Simulation summary

rhombohedral Ga4PAs2Sb (R3m) / PET-OMAD-S (machine-learned potential) (remark: without LO-TO splitting) / highest-frequency Γ mode without LO–TO splitting 348 cm^-1
rhombohedral Nb2CSb (R-3m) / LAK / calculated band-gap energy 0.00 eV